Formula  Space group  Theory  Theoretical E$_{g}$^dir [eV]
K$_{3}$BAs$_{2}$  C2/c  HSE  2.42
BaMg$_{3}$GeN$_{4}$  Cm  r²SCAN  2.02
Mo2SeS3  P3m1  HSE  1.62
NaSrLaF$_{6}$  P3  r²SCAN  7.45